Calculated properties

RaCuAmO2(BO3) in P4bm by r2SCAN+U → volume 13 Å³ per atom
vanadium sulfide (V₃S₅) in P1 by r2SCAN meta-GGA → bulk over shear modulus 1.19, longitudinal sound speed 5.73 km/s, transverse sound speed 3.61 km/s, mean sound speed 3.97 km/s, Debye temperature 460 K, minimum lattice thermal conductivity 1.1 W/(m K)
GaH2P3O10·2H2O in P2/c by HSE06 hybrid DFT → computed least direct gap 7.47 eV, computed band gap with spin-orbit coupling 7.47 eV
K₂Sc(CO₃)(PO₄) in P2₁/m by r2SCAN meta-GGA → energy above hull 35 meV/atom, cohesive energy 5.59 eV/atom, density 2.46 g/cm³
Mg₄IrIn₃ intermetallic in P4/mmm by r2SCAN meta-GGA → interband ε2 (0.5 eV) 92, interband ε2 (0.75 eV) 56, interband ε2 (1 eV) 36, interband ε2 (1.25 eV) 39, interband ε2 (1.5 eV) 27, interband ε2 (2 eV) 16
Y₆CuZn₅ intermetallic in Cmmm by r2SCAN meta-GGA → interband ε2 (0.5 eV) 24, interband ε2 (0.75 eV) 15, interband ε2 (1 eV) 15, interband ε2 (1.25 eV) 16, interband ε2 (1.5 eV) 17, interband ε2 (2 eV) 16
C₄₀H₂₀F₈N₄O₈ in P1̄ by r2SCAN+rVV10 → mean Bader basin volume (C) 9.2 Å³, mean Bader basin volume (H) 5.1 Å³, mean Bader basin volume (O) 16.8 Å³, mean Bader basin volume (N) 14.1 Å³, mean Bader basin volume (F) 15.3 Å³
Y₂RuRh intermetallic in Fm3̄m by r2SCAN meta-GGA → nearest neighbours (Y–Rh) 2.95 Å, nearest neighbours (Y–Ru) 2.95 Å
HoCo12B6 in R-3m by r2SCAN meta-GGA → shear modulus 117 GPa, Young's modulus 297 GPa, Poisson ratio 0.27, density 8.43 g/cm³, hydrostatic bulk modulus 218 GPa, universal anisotropy index 0.27
rubidium mercury cadmium antimonide (Rb₂HgCdSb₂) in P6̄m2 by r2SCAN+rVV10 → shear modulus 16.5 GPa, Young's modulus 40.6 GPa, Poisson ratio 0.23, density 5.56 g/cm³, hydrostatic bulk modulus 21.0 GPa, universal anisotropy index 1.2
Ba₂PdCu₃Sn₄ intermetallic in P4̄m2 by r2SCAN meta-GGA → wavelength (dip in reflectance) 510 nm, reflectance (dip in reflectance) 37 %
Y₄ZrRh₅ intermetallic in P4/mmm by r2SCAN meta-GGA → wavelength (dip in reflectance) 460 nm, reflectance (dip in reflectance) 33 %
magnesium platinum gold oxide (MgPt₂AuO₆) in Cmmm by r2SCAN meta-GGA → permittivity at 633 nm (ε1) 8.0, permittivity at 633 nm (ε2) 0.64
tin hydride (SnH₄) in C2/c by r2SCAN+rVV10 → energy of formation 0.3 eV per atom
nickel gallium bismuth arsenide (Ni₇GaBi₂As₂) in I4/mmm by r2SCAN meta-GGA → interband ε2 (3 eV) 10, interband ε2 (5 eV) 6.6
lithium manganese iodide (LiMnI₃) in C2/m by r2SCAN+U+rVV10 → hole mass (at 13° from [10−1]) 0.83 m_e, hole mass (at 25° from the normal to the ab plane) 3.8 m_e, hole mass (along b) 14 m_e
URuGa in P-62m by r2SCAN meta-GGA → net moment 0.7 μB per atom
Co₂₁B₆Sb₂ in Fm3̄m by r2SCAN meta-GGA → states at the Fermi level 0.88 per eV per atom
SrRh₆SiP₃ in P6̄m2 by r2SCAN meta-GGA → colour CIELAB (L*) 77, colour CIELAB (a*) 2, colour CIELAB (b*) -2, colour CIELAB (C*) 2
yttrium tin telluride (Y₂SnTe₄) in C2/m by r2SCAN + SOC → valence spin splitting 0.00 meV, valence spin splitting coefficient α 0.00 eV Å, conduction spin splitting 0.00 meV, conduction spin splitting coefficient α 0.00 eV Å
Ca₇Mg₃ intermetallic in C2/m by r2SCAN meta-GGA → energy of formation 0.0 eV per atom
KHC₅O₄S₂ in P2₁/c by HSE06 hybrid DFT → computed least direct gap 1.65 eV, computed band gap with spin-orbit coupling 1.65 eV
Ca₃Mg₉Zn₂ intermetallic in Immm by r2SCAN meta-GGA → field gradient Vzz (Zn) -1.58 ×10²¹ V/m², field gradient's asymmetry (Zn) 0.79, quadrupole coupling size (Zn) 4.67 MHz, highest NQR line (Zn) 1.28 MHz
AuCu3-type USn₃ by r2SCAN meta-GGA → states at Fermi level with spin-orbit coupling 0.76 per eV per atom
HfZrCS in P63mc by r2SCAN meta-GGA → bulk modulus 178 GPa
TiMn₂Ga₃ intermetallic in Cmmm by r2SCAN meta-GGA → energy of formation -0.3 eV per atom
Mg₃RhGa₂ intermetallic in Immm by r2SCAN meta-GGA → elastic constant (C11) 86.3 GPa, elastic constant (C12) 57.1 GPa, elastic constant (C13) 79.0 GPa, elastic constant (C22) 132 GPa, elastic constant (C23) 30.3 GPa, elastic constant (C33) 111 GPa
C₁₂H₁₅NO₅S in P2₁ by r2SCAN + SOC → valence spin splitting 0.00 meV, conduction spin splitting 0.00 meV
lanthanum cobalt phosphide (LaCo₃P₂) in C2/m by r2SCAN meta-GGA → nearest neighbours (Co–P) 2.17 Å, nearest neighbours (La–P) 2.95 Å
sodium niobium oxide (Na₂Nb₄O₁₁) in R3̄c by r2SCAN meta-GGA → electron density of states mass 6.5 m_e, effective density of conduction states at 300 K 4.1e+20 per cm³, distance to the next conduction band 0.00 eV, hole mass 2.7 m_e, hole density of states mass 4.5 m_e, effective density of valence states at 300 K 2.4e+20 per cm³
zirconium titanium zinc carbide (ZrTi₂ZnC) in P4/mmm by r2SCAN meta-GGA → electrons per atom (filled shells, C 2p) 3.4, band centre from the Fermi level (filled shells, C 2p) -3.61 eV
silver chromium fluoride (AgCrF₆) in P1̄ by HSE06 hybrid DFT → computed band gap 2.5 eV